Simulation summary

Calculations on MgPbSnS3 [P3m1, #156] with PET-OMat-S (machine-learned potential) yield a bulk modulus of 58 GPa.